First-principles data

crystal & system & theory & RMS displacement of Li along one axis at 298 K (r2SCAN) [Å] \\
\hline
alpha-LiAlO$_2$ & element: Li & r2SCAN, harmonic & 0.105 \\